Calculated properties

| Crystal | Case | Method | Remark | Q_Bader (mean, before modification) of surface Ag that ends up bonded to 1 added S [e] | avg. Bader partial charge, surface Ag carrying 1 added S, after modification [e] | Average backbond length to Ag before the modification for surface Ag bound to 1 of the added S (intact backbonds only) [Å] | Average length of the unbroken Ag–Ag back bonds after surface modification, for surface Ag atoms with 1 added S attached [Å] |
|---|---|---|---|---|---|---|---|
| Ag(111) surface carrying 4.6 adsorbed sulfur atoms per nm², with no termination before adsorption | 0.86 nm² cell | r2SCAN+rVV10 | a rebuilt layer, which a real surface needn't reach | -0.01 | 0.13 | 2.881 | 2.884 |